DFT results

| compound | symmetry | system | theory | remark | V/N [Å3/atom] |
|---|---|---|---|---|---|
| orthorhombic HfTa2C | Cmcm | - | GGA-PBEsol | - | 15.7 |
| InAl2Ga2Sb5 | Cc | - | HSE | - | 30.2 |
| UCo2P2 | P4/nmm | - | HISS | doubtful | 13.8 |
| tetragonal V5Se4 | I4/m | - | r²SCAN | - | 16.0 |
| tetragonal Ba4Hf3RuO12 | P4/mmm | - | GGA-PBEsol | doubtful | 13.8 |
| triclinic BaSi7P10 | P1 | +1.6% biaxial strain in the (001) plane | r²SCAN | - | 21.1 |
| tetragonal Sr2Au3AlGe4 | P-4m2 | - | SevenNet-0 (machine-learned potential) | - | 22.0 |
| tetragonal Sc6In2BN | P4/mmm | - | GGA-PBEsol | - | 18.5 |
| orthorhombic Cd2Zn2SeTe3 | Fmm2 | C2 order | Stillinger-Weber (force field) | - | 29.5 |
| NaLiZnS2 | P3m1 | +1.5% biaxial strain in the (0001) plane | rSCAN | - | 18.5 |
| rhombohedral In3Al2P5 | R3m | -2% biaxial strain in the (11-20) plane | GFN1-xTB (tight binding) | - | 23.9 |
| monoclinic Hf4TeSe3 | C2 | - | r²SCAN | - | 20.3 |
| Mn2Fe5Ni | P4mm | - | MACE-MPA-0 (machine-learned potential) | - | 11.7 |
| tetragonal Pt5Ag | P4/mmm | +0.8% biaxial strain in the (100) plane | MACE-MPA-0 (machine-learned potential) | - | 16.1 |
| rhombohedral MgZr2Pt4Zn | R-3m | R-3m order with 100% unlike pairs | GGA-PBEsol | - | 16.6 |
| Mg2SbAs3 | Cmc21 | at 1.5 GPa | GGA-PBEsol | - | 26.7 |